First-principles data

Task: estimate the optB88-vdW//rev-vdW-DF2 result for c-C5H5 on the Pt(111) slab (remark: the same calculation in rev-vdW-DF2 missed its lab check).
Answer: formation energy (against CH4(g) and H2(g)) 4.04 eV